DFT results

Within MACE-MPA-0 (machine-learned potential), PbGe4 (I-4m2, no. 119) is found to have a lowest Γ-point phonon frequency excluding acoustic modes (imaginary reported as negative) of 34.90 1/cm.

Within PET-OMat-S (machine-learned potential), Mn2HgTe3 (Imm2, no. 44) (remark: not the ground state) is found to have a lowest Γ-point phonon frequency excluding acoustic modes (imaginary reported as negative) of 28.75 1/cm.